First-principles data

crystal  symmetry  case  functional  remark  specific surface energy [J m-2]
argutite (germania)  -  (100) surface plane, 13.3 Å film  rigid-ion Morse (force field)  -  2.10
MnCrTe$_2$ (10$\bar{1}$0)  P$\bar{3}$m1  3.5 Å film  PBEsol  -  0.61
Heusler Ni$_2$MnGe (110)  -  4.1 Å film  LDA  doubtful: it includes the strain energy of another functional's geometry  1.81
HgCdSTe (11$\bar{2}$0)  P3m1  4.3 Å film  LDA  -  0.24
TiZrSi$_4$ (110)  F222  8.6 Å film  RPBE  doubtful: it includes the strain energy of another functional's geometry  1.82
MgCdAsCl  P3m1  (11-20) surface, 8.8 Å film  r2SCAN+D3(BJ)  doubtful: it includes the strain energy of another functional's geometry  0.34
rutile zinc difluoride (001)  -  6.3 Å film  r2SCAN  -  0.78
Sn$_2$AgPd$_2$ (11$\bar{2}$0)  P3m1  6.7 Å film  PET-OMat-S (machine-learned potential)  -  0.74
InAlYN$_3$ (11$\bar{2}$0)  P3m1  6.5 Å film  PET-OMAD-S (machine-learned potential)  -  1.63
Zn$_2$HgCdS$_4$ (010)  Cm  9.9 Å film  PET-MAD-S 1.6 (machine-learned potential)  -  0.31
NbTa$_2$C$_3$ (001)  Immm  18.9 Å film  PBE  doubtful: it includes the strain energy of another functional's geometry  3.47
Al$_3$P$_2$As (11$\bar{2}$0)  P3m1  3.9 Å film  LDA  doubtful: it includes the strain energy of another functional's geometry  0.83